Q: What does MS-PBEl give for intermetallic LaNiAl (space group C2/m, monoclinic) (remark: doubtful: it includes the strain energy of another functional's geometry)?
A: The formation energy per atom is -0.5 eV/atom.

Q: What does DFT-LDA give for SnIn4GeS2 (space group I-4, tetragonal)?
A: The formation energy per atom is -0.2 eV/atom.

Q: What does PET-MAD-S 1.6 (machine-learned potential) give for the barium indium nitride BaInN (space group P4/nmm, tetragonal)?
A: The formation energy per atom is -0.6 eV/atom.

Q: What does HSE06 hybrid DFT give for FeCaSrBaS6 (space group F-43m, cubic)?
A: The formation energy per atom is -1.1 eV/atom.

Q: What does DFT-LDA give for NaCdP (space group P-6m2)?
A: The formation energy per atom is -0.2 eV/atom.

Q: What does MACE-MPA-0 (machine-learned potential) give for In2ZnGeN4 (space group Pm)?
A: The formation energy per atom is 0.0 eV/atom.

Task: estimate the BEEF-vdW result for TaNb3C2N2 (space group P3m1).
Answer: formation energy per atom -0.7 eV/atom

Q: What does DFT (PBEsol) give for ordered Fe3Sn0.5Ge0.5 (space group P4/mmm, tetragonal)?
A: The formation energy per atom is 0.0 eV/atom.

Q: What does HSE06 hybrid DFT give for Ta3C2 (space group P-3m1)?
A: The formation energy per atom is -0.7 eV/atom.

Q: What does MACE-MPA-0+D3(BJ) (machine-learned potential) give for the rubidium lithium cadmium oxide RbLiCdO2 (space group C2/m, monoclinic)?
A: The formation energy per atom is -1.5 eV/atom.

Task: estimate the rev-vdW-DF2 result for ZnHg4Se2Te3 (space group Imm2, orthorhombic).
Answer: formation energy per atom -0.2 eV/atom

Q: What does r2SCAN+rVV10 give for Mg4STe3 (space group Amm2)?
A: The formation energy per atom is -1.1 eV/atom.

Task: estimate the HSE06 hybrid DFT result for Cd2Cs2SPo2 (space group C2/m, monoclinic).
Answer: formation energy per atom -0.9 eV/atom

Task: estimate the SevenNet-0 (machine-learned potential) result for the strontium cadmium oxide SrCd2O3 (space group Immm, orthorhombic).
Answer: formation energy per atom -1.6 eV/atom

Task: estimate the DFT (PBEsol) result for KCsP2O4 (space group C2, monoclinic) (remark: doubtful: two programs disagree under PBEsol).
Answer: formation energy per atom -1.8 eV/atom

Task: estimate the HSE06 hybrid DFT result for the tin selenide Sn3Se2 (space group I4/mmm, tetragonal) (remark: doubtful: it includes the strain energy of another functional's geometry).
Answer: formation energy per atom -0.1 eV/atom